Computed values

Pt₂PdK₂Se₄ [Fmmm, No. 69] by r2SCAN+rVV10 => density 6.44 g/cm³, energy above competing phases 26 meV/atom, cohesive energy 4.01 eV/atom
Ti₂O₃F₂ [Cmmm, No. 65] by DFT-r2SCAN => density 3.39 g/cm³, energy above competing phases 18 meV/atom, cohesive energy 6.25 eV/atom